Crystal; System; Method; Remark; Formation energy E_f [eV]
MgCu2-type ZrV2; neutral antisite vanadium on the Zr sublattice, V-rich case, periodic cell with 24 atoms; rSCAN; doubtful: it includes the strain energy of another functional's geometry; 0.60